Computed values

[r2SCAN+rVV10] OH-terminated m-HfO2(001) (7.6 bridging OH nm⁻²), F atom (bonded to Mo, and to Hf of the surface) of intact adsorbed MoF6, coverage 0.95 per nm² (remark: at best metastable, as a reacted form is lower): F–Mo bond length = 2.11 Å, bond length between adsorbate F and surface Hf = 2.16 Å, height z (z = 0 at the top heavy atom of the adsorbate-free surface) = 0.9 Å